Crystal & Symmetry & System & Functional & Remark & Result \\
\hline
TiTaAlC & P$\bar{3}$m1 & substitutional Ga on the Al site (GaAl), 1 out of 8 & optB86b-vdW & doubtful: it includes the strain energy of another functional's geometry & substitutional energy -0.1 eV \\
ordered W$_{0.75}$Mo$_{0.25}$ & Cmmm & (0 1 0)-oriented surface, 9.0 Å thick layer & DFT (r2SCAN) & - & calculated energy gap 0.0 eV \\